At the PBE+D3(BJ) level, a sheet of Sb₂Te₃ (antimony telluride) (R-3m, #166) (number of layers: 1) shows an IP of 4.89 eV.
At the r²SCAN level, a RuNiAl₃(100) slab (I4mm, #107) (9.2 Å slab) shows a DOS within ~0.2 eV of EF of 0.430 states/eV per atom.
At the GGA-PBE level, the (010) surface of ZrTi5N6 (C2/m) (13.7 Å film) shows an E_vac − EF of 3.18 eV.
At the SevenNet-0 (machine-learned potential) level, MgGeAs2 (I-42d) shows a mean atomic volume of 25.5 A^3/atom.
According to MACE-MPA-0 (machine-learned potential), a HfNbN₂(010) slab (C2/m, #12) (6.1 Å slab) has a surface energy γ of 2.04 J/m^2.
At the rev-vdW-DF2 level, an ordered Ta₀.₅Nb₀.₅Al₃(010) slab (C2/m, #12) (9.6 Å slab) shows an E_vac − EF of 4.66 eV.
According to PET-MAD-S 1.6 (machine-learned potential), a neutral N vacancy (V_N) (next to 6 Mo) in ordered W₀.₂₅Mo₀.₇₅N (P-6m2, #187) (32-atom supercell, elemental reference states) has a formation enthalpy of 1.48 eV.
According to vdW-DF-cx, a sheet of VSe2 (P-3m1) (4 layers) (remark: not the ground state) has a net magnetization of 0.16 μ_B/atom.